First-principles data

formula, case, theory, remark, "binding energy of F relative to interstitial F at 5.4 Å into the amorphous In₃GaZn₂O₈, positive for bound, E_F at the a-In₃GaZn₂O₈ VBM [eV]", "binding energy relative to interstitial F 5.4 Å into amorphous In₃GaZn₂O₈, bound positive, midgap Fermi level of amorphous In₃GaZn₂O₈ [eV]"
an O vacancy with added F near the interface of amorphous HfO2 on amorphous In3GaZn2O8, 6.4 Å into the amorphous In3GaZn2O8 from interface 1, HSE06, one site in one model; a lower structure may be missing; not checked against measurements, 1.52, 1.52